Calculations on a free-standing fluorite (Fm-3m) CeO$_{2}$(111) slab with 5 cation layers (surface substitution 3 O → 2 N, coverage 1 per 51 Å² on each side) with r²SCAN+rVV10 (remark: not checked against measurements) yield a surface stress f along the 7.67 Å cell axis (f > 0 for tension) of 0.57 N/m, a surface stress τ transverse to the 7.67 Å unit-cell edge (τ > 0 tensile) of 0.57 N/m and a surface shear stress magnitude along the 7.67 Å cell vector of 0.01 N/m.